Crystal & Symmetry & Theory & Remark & Result \\
\hline
Cd6ZnTe7 & R3m & r2SCAN+rVV10 & - & hole eff. mass (directional harmonic avg.) 0.223 m₀ \\
ZnAuZr2 & P4/mmm & HSE12s & without LO-TO splitting & highest Γ-point phonon frequency 178 1/cm \\
AlZr6C & R-3 & DFT-PBEsol & doubtful & ρ(300 K) 125.1 μΩ-cm \\
LiZrBi & P4/nmm & DFT-r2SCAN & - & stiffness matrix element C33 69.29 GPa; stiffness matrix element C44 6.68 GPa; Poisson's ratio ν_H in the Hill approximation 0.348; polycrystalline longitudinal sound velocity 2.756 km s⁻¹; speed of sound (shear waves, polycrystal) 1.330 km s⁻¹; θ_D from elastic constants 152.2 K \\